{"compound": "Hf in place of Al in the a-Al2O3 stack between Mo(110) electrodes, with an added 6.2 O/nm²", "system": "at interface 1, 2.3 Å from the electrode's outer plane, bonded to 5 O, 8.9×10¹³ per cm²", "method": "DFT (PBEsol)", "remark": "one site in one model; not checked against measurements", "formation energy at the electrode's Fermi level (against hcp Hf and fcc Al) [eV]": -0.63}